Computed values

Crystal	Space group	System	Theory	Result
BaPb2As2O8	P1	-2% biaxial strain in the (010) plane	PBE	hole effective mass (harmonic mean over directions) 1.791 m_0; E<sub>strain</sub> 3.882 meV per atom; mean in-plane normal stress in the tension-positive convention -1.935 GPa
ordered Sn<sub>0.25</sub>Si<sub>0.5</sub>Ge<sub>0.25</sub>O<sub>2</sub>	C2, No. 5	-	LDA	hole effective mass (harmonic mean over directions) 2.912 m_0
SnZrO<sub>3</sub>	Pm-3m, No. 221	-	PBEsol	hole effective mass (harmonic mean over directions) 0.378 m_0; Voigt–Reuss–Hill shear modulus 77.31 GPa; Hill-averaged Young's modulus 201.6 GPa; c<sub>11</sub> 328.7 GPa; c<sub>12</sub> 92.06 GPa
KAlHf<sub>2</sub>S<sub>5</sub>O	Amm2, No. 38	-	PBE	hole effective mass (harmonic mean over directions) 0.879 m_0